* alpha-quartz silicon dioxide (P3_221): r²SCAN (remark: doubtful: it includes the strain energy of another functional's geometry) energy relative to the P41212 structure -8.65 meV/atom